orthorhombic Cs$_{2}$Rb$_{3}$NaSe$_{3}$ [Amm2] by r2SCAN+rVV10 => ΔH$_{f}$ -1.26 eV per atom